Simulation summary

compound & space group & case & method & ionization potential [eV] \\
\hline
ordered Mg0.5Zn0.5O & R3m, No. 160 & (11-20)-oriented surface, 4.8 Å thin film & HSE03 & 6.4 \\
GaAl2B3N3P3 & P31m, No. 157 & (10-10)-oriented surface, 4.8 Å thin film & PW91 & 5.5 \\
Zn2SSe & Pmc21 & (010) surface, 6.8 Å film & PBE0@PBE & 6.8 \\
Mg2CaSb2 & P-3m1, No. 164 & (10-11)-oriented surface, 10.6 Å thin film & rSCAN & 5.2 \\